DFT results

[r2SCAN-L] PtPd2Cu9 (space group #123): density of states within about 0.4 eV of the Fermi level = 0.408 states/eV per atom
[r2SCAN] YMn3Ga9 (space group #12), same cell size and shape as YMn3Al9: density of states within about 0.4 eV of the Fermi level = 0.444 states/eV per atom, spin polarisation near the Fermi level = -27.95 %, largest spin moment on one atom = 2.579 μB
[r2SCAN] MoW5Ir4Ni2 (space group #8), +1.2% isotropic strain within the (001) plane: density of states within about 0.4 eV of the Fermi level = 0.729 states/eV per atom, energy relative to the unstrained cell = 4.988 meV/atom, mean in-plane stress, positive in tension = 4.726 GPa
[rev-vdW-DF2] ZrMo3S8 (space group #44), +2% isotropic strain within the (010) plane (remark: doubtful: the average over energy may be far from the value at the Fermi level itself, and can even change the other way): density of states within about 0.4 eV of the Fermi level = 0.324 states/eV per atom
[vdW-DF] Fe5Pb (space group #123), spin-paired calculation: density of states within about 0.4 eV of the Fermi level = 2.216 states/eV per atom
[PBEsol] Fe2Pd9Bi (space group #139), 67% unlike-species pairs, I4/mmm ordering (remark: not the ground state): density of states within about 0.4 eV of the Fermi level = 0.907 states/eV per atom, spin polarisation near the Fermi level = -46.44 %, shear modulus (Hill average) = 59.84 GPa, Young's modulus (Hill average) = 161.8 GPa, highest zone-centre vibration of the computed cell = 240.2 cm⁻¹, largest spin moment on one atom = 3.393 μB
[OFR2] SnMo2Se8 (space group #164): density of states within about 0.4 eV of the Fermi level = 0.553 states/eV per atom
[PBEsol] Mn5B2Ga (space group I4/mcm): density of states within about 0.4 eV of the Fermi level = 0.855 states/eV per atom, spin polarisation near the Fermi level = 19.17 %, largest spin moment on one atom = 1.403 μB
[r2SCAN] hexagonal Mg2Ni (space group P6222), +1.5% shear strain between [11-20] and [1-100]: density of states within about 0.4 eV of the Fermi level = 0.475 states/eV per atom, energy relative to the unstrained cell = 0.468 meV/atom, shear stress = 0.612 GPa
[PBEsol] MnFe11Co4Pd2Ni2 (space group #107): density of states within about 0.4 eV of the Fermi level = 0.998 states/eV per atom, spin polarisation near the Fermi level = -32.66 %, largest spin moment on one atom = 2.913 μB
[SCAN] HfW2VO8 (space group #21) (remark: doubtful: a missing or small moment may come from starting with too little spin, or none): density of states within about 0.4 eV of the Fermi level = 0.262 states/eV per atom
[OFR2] TaNb6WC4 (space group #156): density of states within about 0.4 eV of the Fermi level = 0.420 states/eV per atom
[r2SCAN+SOC] Y4Si5Ge3 (space group #5): density of states within about 0.4 eV of the Fermi level = 0.347 states/eV per atom
[r2SCAN] AgNi8In3 (space group R3m): density of states within about 0.4 eV of the Fermi level = 1.038 states/eV per atom
[HSE06] La8Sb3As2S3 (space group #12), ε = +1% along [001], all other strain components zero: density of states within about 0.4 eV of the Fermi level = 0.304 states/eV per atom, energy relative to the unstrained cell = 1.082 meV/atom, uniaxial stress, positive in tension = 1.145 GPa
[HSE06] LaRu12 (space group I4/mmm), on the lattice of LaFe12: density of states within about 0.4 eV of the Fermi level = 0.804 states/eV per atom